compound, symmetry, case, method, calculated Eg [eV], experiment
Al3PAs2, P3m1, +2.4% biaxial strain in the (0001) plane, GW (G0W0 from PBE), 1.87, -
BaPbTi2O6, P4mm, -, SCAN, 2.26, -
BaSrHfTiO6, Pmmm, -3% uniaxial strain along [001], PBE0+D3(BJ), 4.63, -
Hf₃NbSe₈, Pm-3m, P = 4.5 GPa, DFT-PBE, 0.00, -
La₂LuO₆Y, P3m1, -, DFT-PBE, 4.04, -
α-NaFeO2-type InLiSe₂, -, -, DFT-PBEsol, 0.75, InLiSe2 (Pna21): band gap = 2.86 eV
AgAl₃Li₂O₆, C2/m, -, DFT-PBE, 2.41, -
InAlNSb, Pm, +0.8% biaxial strain in the (001) plane, PBE+D3(BJ), 0.00, -
L12 Al₃Li, -, shear strain of +4.5% between the [001] and [110] directions, r2SCAN+D3(BJ)-ATM, 0.00, -
Be₁₂Co, I4/mmm, -1% biaxial strain parallel to (001), DFT-PBE, 0.00, -
N₅Sc₄Y, R-3m, -, TPSS, 0.00, -
B₂CdO₆Zr, R-3, -1% biaxial strain parallel to (0001), HSE06@PBE, 5.59, -
S₃SeW₂, -, two-dimensional (2D) nanosheet, DFT-HSE06, 2.19, -
C₂Nb₃Zr, Cm, -, DFT-PBEsol, 0.00, -
AlO₄Ta, Cmc2₁, -, HSE03, 4.66, -
2H-SnS2, P-3m1, -, DFT (LDA), 1.04, "band gap = 2.28 eV (single crystal, 300 K, indirect, XPS and IPES)"